{"formula": "β-Si3N4", "case": "substitutional rhenium impurity at the silicon site (Re_Si), charge +1, spin 1, about Cs symmetry, nucleus: Si with 4 N at 1.73 to 1.76 Å, 3.25 Å from the atom with the most spin, mean of 2 alike", "xc": "PBEsol on HSE06 geometries", "remark": "the isotropic part lacks core polarization", "isotropic hyperfine constant a(²⁹Si) [MHz]": -18.5, "anisotropic ²⁹Si hyperfine constant b (A∥ = a + 2b) [MHz]": -1.39}
{"formula": "diamond cubic Si", "sg": "Fd-3m", "case": "Bi on Si's site next to interstitial Si, charge 0, spin 1/2, about Cs symmetry, nucleus: Si with 4 Si at 2.33 to 2.41 Å, 3.22 Å from the atom with the most spin, mean of 2 alike", "xc": "PBEsol on HSE06 geometries", "remark": "the isotropic part lacks core polarization", "isotropic hyperfine constant a(²⁹Si) [MHz]": -17.2, "anisotropic ²⁹Si hyperfine constant b (A∥ = a + 2b) [MHz]": -0.64}
{"formula": "4H-SiC", "case": "oxygen–sulfur defect pair (O_C–S_C), 4H polytype, charge +1, spin 1/2, on the hexagonal site of C and the hexagonal site of C, about C1 symmetry, nucleus: Si with 3 C at 1.83 to 1.85 Å and 1 S at 2.18 Å, 3.05 Å from the atom with the most spin", "xc": "DD-PBE0 on HSE06 geometries", "remark": "probably depends on the cell's size; sensitive to the k-mesh; rough, as it's sensitive to the k-mesh; the isotropic part lacks core polarization", "isotropic hyperfine constant a(²⁹Si) [MHz]": -6.64, "anisotropic ²⁹Si hyperfine constant b (A∥ = a + 2b) [MHz]": -5.08}
{"formula": "α-quartz SiO2", "sg": "P3221", "case": "Al on Si's site next to Sn on Si's site, charge 0, spin 1/2, about C1 symmetry, nucleus: Si with 4 O at 1.61 to 1.62 Å, 3.68 Å from the atom with the most spin", "xc": "hybrid DFT (HSE06)", "remark": "HSE06, which gave the structure, may spread the hole too far; the isotropic part lacks core polarization", "isotropic hyperfine constant a(²⁹Si) [MHz]": 9.14, "anisotropic ²⁹Si hyperfine constant b (A∥ = a + 2b) [MHz]": -0.71}